Computed values

[PBEsol + Landauer transport] Σ51 (551)[1-10] symmetric tilt grain boundary in CsCl-type RuAl (remark: the same calculation in r2SCAN missed its lab check on pure metals' clean boundaries): AR = 0.496 fΩ m², average electron reflection coefficient = 40.5 %, areal Landauer conductance = 0.8158 ×10¹⁵ S/m²
[PBEsol + Landauer transport] Σ59 (7-13)[11-2] symmetric tilt grain boundary in CsCl-type NiAl (remark: the same calculation in r2SCAN missed its lab check on pure metals' clean boundaries): AR = 0.677 fΩ m², average electron reflection coefficient = 40.8 %, areal Landauer conductance = 0.6025 ×10¹⁵ S/m²
[r2SCAN + Landauer transport] fcc Cu(111)/hcp Ru(0001) junction with 6.8 × 10¹⁴ C atoms/cm² at the interface, written bottom/top, 13:12 surface unit cells matched, mismatch strain up to 1.4%, each crystal twisted by 16° from the previous one (close-packed rows) (remark: this method missed its lab check on sharp joins of pure metals; an idealized interface): AR = 0.966 fΩ m², average probability that an electron coming from the lower Cu is reflected = 47.2 %, average reflection probability R for electrons incident from the upper Ru side = 66.1 %, areal Landauer conductance = 0.5865 ×10¹⁵ S/m²
[PBEsol + Landauer transport] hcp Os (30-34)[1-210] symmetric tilt boundary (remark: the same calculation in r2SCAN missed its lab check): AR = 0.604 fΩ m², average electron reflection coefficient = 45.8 %, areal Landauer conductance = 0.7580 ×10¹⁵ S/m²
[r2SCAN + Landauer transport] metal-to-metal interface of fcc Cu(111) with an interfacial O dose of 7.5 × 10¹⁴ at/cm², aligned leads with parallel close-packed rows, layers given bottom to top (remark: this method missed its lab check on sharp joins of pure metals; an idealized interface): AR = 1.27 fΩ m², average electron reflection coefficient = 58.7 %, areal Landauer conductance = 0.4607 ×10¹⁵ S/m²
[r2SCAN + Landauer transport] MnP-type PtSi(010)–O–MnP-type PtSi(010) junction with 3 O atoms per nm², sequence from the lowest layer up, close-packed atomic rows parallel to each other (remark: this method missed its lab check on sharp joins of pure metals; an idealized interface; a lower structure may exist): AR = 2.36 fΩ m², average electron reflection coefficient = 50.3 %, areal Landauer conductance = 0.2133 ×10¹⁵ S/m²
[PBEsol + SOC + Landauer transport] planar fault in OsAl (CsCl prototype, starting configuration 1/2[1 -1 1](1 1 0) APB, resulting shift ≈ [0.65 -0.65 0.5]) (remark: the same calculation in r2SCAN missed its lab check on pure metals' clean boundaries; it slid to another displacement vector as it relaxed): AR = 1.60 fΩ m², average electron reflection coefficient = 66.5 %, areal Landauer conductance = 0.4155 ×10¹⁵ S/m²
[LAK + Landauer transport] Σ3 (55-7)/(-1-13) [1-10] asymmetric tilt grain boundary in iridium, fcc phase (remark: the same calculation in r2SCAN missed its lab check): AR = 0.527 fΩ m², mean electron reflection probability for incidence from the (55-7) grain = 49.2 %, mean electron reflection probability for incidence from the (-1-13) grain = 52.0 %, areal Landauer conductance = 0.9599 ×10¹⁵ S/m²
[r2SCAN + Landauer transport] TiSi2(001)/Cl/TiSi2(001) sandwich structure (C54 TiSi2, 3.4 Cl atoms per nm²), bottom → top, 0° between close-packed rows, axes a < b < c (remark: this method missed its lab check on sharp joins of pure metals; an idealized interface): AR = 2.04 fΩ m², average electron reflection coefficient = 52.4 %, areal Landauer conductance = 0.2565 ×10¹⁵ S/m²
[LAK + Landauer transport] Σ9 (114)[1-10] symmetric tilt grain boundary in fluorite CoSi2 (remark: the same calculation in r2SCAN missed its lab check on pure metals' clean boundaries): AR = 1.64 fΩ m², average electron reflection coefficient = 56.4 %, areal Landauer conductance = 0.3446 ×10¹⁵ S/m²
[PBEsol + SOC + Landauer transport] Σ33 (118)[1-10] symmetric tilt grain boundary in bcc W (remark: the same calculation in r2SCAN missed its lab check): AR = 1.19 fΩ m², average electron reflection coefficient = 49.1 %, areal Landauer conductance = 0.4141 ×10¹⁵ S/m²
[PBEsol + Landauer transport] fcc Rh(111) / fcc Al(111) interface, from bottom to top, strain no more than 2.6%, close-packed rows aligned (remark: the same calculation in r2SCAN missed its lab check; an idealized interface): AR = 0.629 fΩ m², average probability that an electron coming from the lower Rh is reflected = 60.8 %, average reflection probability R for electrons incident from the upper Al side = 44.8 %, areal Landauer conductance = 0.8397 ×10¹⁵ S/m²
[PBEsol + Landauer transport] asymmetric 35.4° grain boundary (1 -4 1)/(-11 -4 5) (Σ27) in bcc Mo (remark: the same calculation in r2SCAN missed its lab check; a form of nearly equal energy has another resistance): AR = 0.908 fΩ m², mean electron reflection probability for incidence from the (1 -4 1) grain = 53.7 %, mean electron reflection probability for incidence from the (-11 -4 5) grain = 53.0 %, areal Landauer conductance = 0.5877 ×10¹⁵ S/m²
[PBEsol + Landauer transport] hcp Ru bicrystal interface, asymmetric 24° grain boundary, plane pair (-2 -8 10 5)/(-11 5 6 3) (remark: the same calculation in r2SCAN missed its lab check): AR = 0.763 fΩ m², average electron reflection coefficient = 53.6 %, areal Landauer conductance = 0.7030 ×10¹⁵ S/m²
[r2SCAN + Landauer transport] the asymmetric 60° grain boundary (-9 3 4)/(-5 -1 20) in C11b MoSi2 (remark: this method missed its lab check on pure metals' clean boundaries; a lower structure may exist; sensitive to the cell, as the crystal has few channels; a form of nearly equal energy has another resistance): AR = 21.0 fΩ m², mean electron reflection probability for incidence from the (-9 3 4) grain = 70.5 %, mean electron reflection probability for incidence from the (-5 -1 20) grain = 75.0 %, areal Landauer conductance = 0.03460 ×10¹⁵ S/m²
[PBEsol + Landauer transport] Σ3 (11 11 -7)/(-1 -1 17) [1-10] asymmetric tilt grain boundary in aluminum, fcc phase (remark: the same calculation in r2SCAN missed its lab check; may include another fault beside the boundary; a lower structure may exist): AR = 0.218 fΩ m², mean electron reflection probability for incidence from the (11 11 -7) grain = 22.9 %, mean electron reflection probability for incidence from the (-1 -1 17) grain = 26.4 %, areal Landauer conductance = 1.131 ×10¹⁵ S/m²
[PBEsol + Landauer transport] the Al-terminated θ-CuAl2(110) / 8.2 B atoms per nm² / Al2-terminated θ-CuAl2(110) junction, listed from the bottom up, close-packed rows parallel (remark: the same calculation in r2SCAN missed its lab check on sharp joins of pure metals; an idealized interface; may not be converged; a lower structure may exist): AR = 0.662 fΩ m², average electron reflection coefficient = 37.9 %, areal Landauer conductance = 0.5729 ×10¹⁵ S/m²
[LAK + Landauer transport] Σ33 (225)[1-10] symmetric tilt grain boundary in CsCl-type IrAl (remark: the same calculation in r2SCAN missed its lab check on pure metals' clean boundaries; may not be converged): AR = 13.2 fΩ m², average electron reflection coefficient = 78.9 %, areal Landauer conductance = 0.05963 ×10¹⁵ S/m²
[PBEsol + SOC + Landauer transport] interface between bcc W(110) and CsCl-structured RhAl(110), written bottom/top, 11:6 surface unit cells matched, mismatch strain up to 0.9%, each crystal twisted by 9° from the previous one (close-packed rows) (remark: the same calculation in r2SCAN missed its lab check on sharp joins of pure metals; an idealized interface): AR = 4.02 fΩ m², average probability that an electron coming from the lower W is reflected = 77.8 %, mean interface reflection probability for electrons from the upper RhAl = 58.6 %, areal Landauer conductance = 0.1699 ×10¹⁵ S/m²
[PBEsol + Landauer transport] fcc Rh(111) / 4 atomic planes of fcc Ir(111) / fcc Rh(111) junction, stack read upward, imposed strain up to 0.8%, close-packed rows along a common direction, upper lead aligned with the lower (remark: the same calculation in r2SCAN missed its lab check on sharp joins of pure metals; an idealized interface; a lower structure may exist): AR = 0.0754 fΩ m², average electron reflection coefficient = 14.2 %, areal Landauer conductance = 1.877 ×10¹⁵ S/m²
[r2SCAN + Landauer transport] Σ3 (22-1)/(001)[1-10] asymmetric tilt grain boundary in rock-salt ZrN (remark: this method missed its lab check on pure metals' clean boundaries; a lower structure may exist; may not be converged): AR = 2.08 fΩ m², mean electron reflection probability for incidence from the (22-1) grain = 70.9 %, mean electron reflection probability for incidence from the (001) grain = 68.2 %, areal Landauer conductance = 0.3352 ×10¹⁵ S/m²
[PBEsol + Landauer transport] the Σ29 (423)[11-2] symmetric tilt grain boundary in rock-salt TiN (remark: the same calculation in r2SCAN missed its lab check on pure metals' clean boundaries): AR = 1.12 fΩ m², average electron reflection coefficient = 59.2 %, areal Landauer conductance = 0.5296 ×10¹⁵ S/m²
[PBEsol + Landauer transport] Σ59 (7-13)[11-2] symmetric tilt grain boundary in fluorite NiSi2 (remark: the same calculation in r2SCAN missed its lab check on pure metals' clean boundaries): AR = 3.25 fΩ m², average electron reflection coefficient = 65.1 %, areal Landauer conductance = 0.2002 ×10¹⁵ S/m²
[PBEsol + SOC + Landauer transport] the fcc Ir(111) / Si-terminated fluorite NiSi2(111) junction, listed from the bottom up, matched at 13:7 surface cells, strained by up to 1.4%, each crystal's close-packed rows turned from the last one's by 5° (remark: the same calculation in r2SCAN missed its lab check on sharp joins of pure metals; an idealized interface): AR = 2.10 fΩ m², average probability that an electron coming from the lower Ir is reflected = 82.0 %, mean interface reflection probability for electrons from the upper NiSi2 = 51.5 %, areal Landauer conductance = 0.3173 ×10¹⁵ S/m²
[PBEsol + Landauer transport] asymmetric 38.8° grain boundary (-8 -11 10)/(16 -5 -2) (Σ95) in L12 Al3Sc (remark: the same calculation in r2SCAN missed its lab check on pure metals' clean boundaries): AR = 1.90 fΩ m², mean electron reflection probability for incidence from the (-8 -11 10) grain = 50.5 %, mean electron reflection probability for incidence from the (16 -5 -2) grain = 53.0 %, areal Landauer conductance = 0.2728 ×10¹⁵ S/m²
[r2SCAN + Landauer transport] CsCl-type RuSi(110)–O–CsCl-type RuSi(110) junction with 3.3 O atoms per nm², sequence from the lowest layer up, close-packed atomic rows parallel to each other (remark: this method missed its lab check on sharp joins of pure metals; an idealized interface; a lower structure may exist): AR = 3.29 fΩ m², average electron reflection coefficient = 58.5 %, areal Landauer conductance = 0.1781 ×10¹⁵ S/m²
[LDA + Landauer transport] Σ19 (116)[1-10] symmetric tilt grain boundary in bcc V (remark: the same calculation in r2SCAN missed its lab check; its magnetic state is unsure; may not be converged): AR = 0.564 fΩ m², average electron reflection coefficient = 55.9 %, areal Landauer conductance = 0.9913 ×10¹⁵ S/m²
[LAK + Landauer transport] Σ19 (32-50) twin boundary in WC-type WC (remark: the same calculation in r2SCAN missed its lab check on pure metals' clean boundaries): AR = 11.3 fΩ m², average electron reflection coefficient = 69.6 %, areal Landauer conductance = 0.06162 ×10¹⁵ S/m²
[LAK + Landauer transport] Σ65 (810)[001] symmetric tilt grain boundary in fcc Rh (remark: the same calculation in r2SCAN missed its lab check): AR = 0.224 fΩ m², average electron reflection coefficient = 35.0 %, areal Landauer conductance = 1.559 ×10¹⁵ S/m²
[r2SCAN + Landauer transport] asymmetric 33.6° grain boundary (-2 -13 5)/(-3 -3 2) (Σ33) in fcc Au (remark: this method missed its lab check; a form of nearly equal energy has another resistance): AR = 0.296 fΩ m², mean electron reflection probability for incidence from the (-2 -13 5) grain = 22.0 %, mean electron reflection probability for incidence from the (-3 -3 2) grain = 18.9 %, areal Landauer conductance = 0.6917 ×10¹⁵ S/m²
[r2SCAN + Landauer transport] Σ7 (321)[-111] symmetric tilt grain boundary in bcc Ta (remark: this method missed its lab check): AR = 0.696 fΩ m², average electron reflection coefficient = 54.6 %, areal Landauer conductance = 0.7837 ×10¹⁵ S/m²
[PBEsol + Landauer transport] the (013) twin boundary in MnP-type NiSi (remark: the same calculation in r2SCAN missed its lab check on pure metals' clean boundaries): AR = 1.20 fΩ m², average electron reflection coefficient = 38.9 %, areal Landauer conductance = 0.3239 ×10¹⁵ S/m²